DFT results

Within vdW-DF-cx, silver substituting for copper in CuCo2Nb (Fm-3m) (1 of 8 replaced) (remark: doubtful: it includes the strain energy of another functional's geometry) is found to have an energy of substitution of 0.88 eV.
A neutral Ir vacancy in V3Ir (Fm-3m) (32-atom cell, V-rich) was studied in PBEsol, where its ΔEf equals 2.69 eV.
Bi3In4Au3 (P3m1) was studied in PBEsol, where its incompressibility equals 59 GPa.
A neutral Al vacancy in InGa3AlN5 (Imm2) (50-atom cell) was studied in HSE06, where its theoretical energy of the lowest unoccupied state relative to the highest occupied state equals 0.771 eV, its net magnetic moment of the simulation cell (spin only) equals 3 μB and its maximum atom-resolved spin moment equals 0.620 μB.
The (110) surface of AlNiCoTa (F-43m) (film thickness 8.3 Å) was studied in PBEsol, where its surface energy equals 2.22 J/m2.
The (11-20) surface of Ag3Al (R-3m) (5.8 Å film) was studied in r2SCAN, where its surface energy equals 1.02 J/m2.
In3Al3As2Sb4 (Cm) was studied in N12, where its ΔEf equals -0.03 eV/atom.
Mo substituting for Ge in diamond-cubic Ge (Fd-3m) (1 in 54) was studied in r²SCAN+D3(BJ)-ATM, where its net magnetic moment of the simulation cell (spin only) equals 2 μB and its maximum atom-resolved spin moment equals 1.510 μB.
AlAgCo (I4mm) was studied in r²SCAN+rVV10, where its theoretical E_gap equals 0.00 eV.
A slab cut parallel to the (110) plane of Fe2WV (t ≈ 8 Å, outermost Fe atoms replaced with Mn) was studied in PBEsol (remark: doubtful), where its work function Φ equals 4.91 eV.
Within mBEEF, hafnium substituting for titanium (site 2 of 4) in AlCu3Ti4 (P4mm) (1 of 16 replaced) is found to have a N(E) within ~0.4 eV of EF of 0.520 states/eV per atom.
A neutral vacant lanthanum site (site 2 of 2) in In3AgLa2 (P3m1) (36 atoms/cell) was studied in PBEsol, where its N(E) within ~0.4 eV of EF equals 0.596 states/eV per atom.